DFT results

## Nb4V2C3, (10-10) surface slab, film thickness ca. 9 Å, Miller–Bravais indices {11-20} in the underlying hexagonal lattice
DFT-PBEsol results
density of states within about 0.2 eV of the Fermi energy: 0.690 states/eV per atom

## FePt2 in I4/mmm, tetragonal
WC results
density of states within about 0.2 eV of the Fermi energy: 0.788 states/eV per atom
Fermi velocity averaged over the Fermi surface: 4.785 10⁵ m/s
spin polarization near the Fermi level: -16.69 %
largest on-site spin moment: 2.879 μ_B
orbital magnetic moment μ_L of the most magnetic species: 0.073 μ_B

## Mn2GaGe in I4mm, tetragonal
DFT-r2SCAN results
density of states within about 0.2 eV of the Fermi energy: 0.510 states/eV per atom
Fermi velocity averaged over the Fermi surface: 5.404 10⁵ m/s
spin polarization near the Fermi level: -11.08 %
largest on-site spin moment: 3.599 μ_B

## V2MoTe6 in C2/m, monoclinic, 2D sheet, 2L
optB88-vdW results
remark: doubtful
density of states within about 0.2 eV of the Fermi energy: 0.384 states/eV per atom

## LaCu2SnSb, (110) film, about 9 Å thick ({100} on the underlying tetragonal axes), with Zn for the outermost Cu
DFT-HSE06 results
density of states within about 0.2 eV of the Fermi energy: 0.162 states/eV per atom

## MgIrZn in I4mm, tetragonal
DFT-r2SCAN results
density of states within about 0.2 eV of the Fermi energy: 0.241 states/eV per atom
Fermi velocity averaged over the Fermi surface: 7.994 10⁵ m/s

## Ba2IrPdIn4 in Amm2, orthorhombic, (010) surface plane, 6.8-Å-thick slab
DFT-HSE06 results
density of states within about 0.2 eV of the Fermi energy: 0.355 states/eV per atom

## NbRu2Al in P4/mmm, tetragonal
r2SCAN+rVV10 results
density of states within about 0.2 eV of the Fermi energy: 0.289 states/eV per atom
Fermi velocity averaged over the Fermi surface: 4.684 10⁵ m/s

## TiSnSe2Te2 in P2/m, monoclinic
DFT (LDA) results
density of states within about 0.2 eV of the Fermi energy: 0.429 states/eV per atom

## TaPt2, (001) surface slab, t_film ≈ 8 Å, surface ∥ parent {11-20}_hex, V replacing the outermost Ta
DFT-r2SCAN results
density of states within about 0.2 eV of the Fermi energy: 0.596 states/eV per atom

## InAl5 in P4/mmm
GAM results
density of states within about 0.2 eV of the Fermi energy: 0.404 states/eV per atom

## Fe3Ir8 in C2/m, monoclinic, (100) surface plane, 8.1-Å-thick slab
DFT-HSE06 results
density of states within about 0.2 eV of the Fermi energy: 0.525 states/eV per atom
spin polarization near the Fermi level: -1.58 %
largest on-site spin moment: 3.605 μ_B

## V2Se in P4/nmm, tetragonal
rVV10 results
density of states within about 0.2 eV of the Fermi energy: 0.887 states/eV per atom

## Ag3Cu7 in P4mm, tetragonal, (110) surface plane, 7.7-Å-thick slab
DFT-PBEsol results
remark: doubtful
density of states within about 0.2 eV of the Fermi energy: 0.329 states/eV per atom

## ZrNiSi in I4/mmm, tetragonal
vdW-DF-C09 results
density of states within about 0.2 eV of the Fermi energy: 0.684 states/eV per atom

## MoPt4 in I4/m, tetragonal, (100) surface plane, 15.5-Å-thick slab
GAM results
density of states within about 0.2 eV of the Fermi energy: 0.818 states/eV per atom

## Mg4MnPd5 in P4/mmm, tetragonal
r2SCAN+rVV10 results
remark: not the ground state; doubtful
density of states within about 0.2 eV of the Fermi energy: 0.297 states/eV per atom

## YGeS in I4/mmm, tetragonal, (100) surface plane, 7.5-Å-thick slab
DFT (LDA) results
density of states within about 0.2 eV of the Fermi energy: 0.473 states/eV per atom

## WAlO4 in Cmmm, orthorhombic, (100) surface plane, 15.9-Å-thick slab
DFT-PBEsol results
density of states within about 0.2 eV of the Fermi energy: 0.125 states/eV per atom

## YCuSb2 in P4/nmm, tetragonal, (100) surface plane, 8.5-Å-thick slab
TASK results
density of states within about 0.2 eV of the Fermi energy: 0.409 states/eV per atom

## Sr2Pd2Bi3, (100) surface slab, around 11 Å in thickness, indices relative to the ordered structure's axes, outermost Bi exchanged for As
DFT (LDA) results
remark: doubtful
density of states within about 0.2 eV of the Fermi energy: 0.277 states/eV per atom

## Sc6MoAs2 in P-62m, hexagonal, (10-10) surface plane, 6.3-Å-thick slab
WC results
density of states within about 0.2 eV of the Fermi energy: 0.888 states/eV per atom

## Ti8Nb in I4/mmm, tetragonal
DFT-HSE06 results
density of states within about 0.2 eV of the Fermi energy: 1.049 states/eV per atom

## TiTaMoCo in F-43m, (110) surface, 8.7 Å film
N12 results
density of states within about 0.2 eV of the Fermi energy: 0.900 states/eV per atom

## MgSc2Se in R-3m, rhombohedral
vdW-DF2 results
density of states within about 0.2 eV of the Fermi energy: 0.802 states/eV per atom
Fermi velocity averaged over the Fermi surface: 2.761 10⁵ m/s

## Au3Cu in I4/mmm, tetragonal, (100) surface plane, 9.9-Å-thick slab
r2SCAN+SOC results
density of states within about 0.2 eV of the Fermi energy: 0.253 states/eV per atom

## Pt4Ni3Ga in I4/mmm, tetragonal, (100) surface plane, 9.6-Å-thick slab
DFT-r2SCAN results
density of states within about 0.2 eV of the Fermi energy: 0.730 states/eV per atom
spin polarization near the Fermi level: -49.57 %
largest on-site spin moment: 1.076 μ_B

## Sr2Pd2Ag in P4/mbm, tetragonal
DFT-r2SCAN results
remark: doubtful
density of states within about 0.2 eV of the Fermi energy: 0.473 states/eV per atom

## Co4Pt3 in I4/mmm, tetragonal, (001) surface plane, 12.5-Å-thick slab
r2SCAN+rVV10 results
density of states within about 0.2 eV of the Fermi energy: 0.948 states/eV per atom
spin polarization near the Fermi level: -67.31 %
largest on-site spin moment: 2.123 μ_B

## SrNi2Ga2, (001) film, about 9 Å thick (on the ordered crystal's own axes)
DFT-HSE06 results
density of states within about 0.2 eV of the Fermi energy: 0.405 states/eV per atom

## Ti5Mn4Co in P4/mmm, (110) surface, 8.3 Å film
BLYP results
remark: doubtful
density of states within about 0.2 eV of the Fermi energy: 1.199 states/eV per atom
spin polarization near the Fermi level: -46.78 %
largest on-site spin moment: 2.402 μ_B

## Co3PdNi2 in P4/mmm, tetragonal, (101) surface plane, 9.8-Å-thick slab
vdW-DF2 results
density of states within about 0.2 eV of the Fermi energy: 1.309 states/eV per atom
spin polarization near the Fermi level: -78.98 %
largest on-site spin moment: 1.923 μ_B